{"formula": "HI on I-precovered Ru(0001) (5.9 I/nm²)", "case": "slab cell with a surface area of 1.02 nm²", "xc": "r2SCAN+rVV10//rev-vdW-DF2", "remark": "the same calculation in rev-vdW-DF2 missed its lab check on clean surfaces; an adsorbed state may be short-lived", "shift in adsorption energy vs. the clean surface (positive if weaker) [eV]": -0.01}
{"formula": "PF₃ on N-precovered Mo(110) (4.6 N/nm²)", "case": "slab cell with a surface area of 1.75 nm²", "xc": "rev-vdW-DF2", "remark": "this method missed its lab check on clean surfaces; the search may have missed a lower arrangement of the layer; the clean surface's cell may differ in width", "shift in adsorption energy vs. the clean surface (positive if weaker) [eV]": -0.05}
{"formula": "atomic H adsorbed on Rh(111) precovered with 5.7 CO per nm²", "case": "1.57 nm² cell", "xc": "optB88-vdW//rev-vdW-DF2", "remark": "the same calculation in rev-vdW-DF2 missed its lab check on clean surfaces; the clean surface's cell may differ in width", "shift in adsorption energy vs. the clean surface (positive if weaker) [eV]": -0.06}